subsurface O_i in WSi₂(112) (tetragonal, Si termination), O coverage 9.7 atoms/nm² (8 per cell), most weakly bound atom at its most stable subsurface site within 2.15 Å of the surface, the rest staying adsorbed / r2SCAN+rVV10 on rescaled rev-vdW-DF2 geometries (remark: the same calculation in rev-vdW-DF2 missed its lab check on pure metals; the layer reconstructs the surface, and other reconstructions may be lower; metastable, as a structure with another adatom moved lies lower) / energy relative to O on the surface 1.90 eV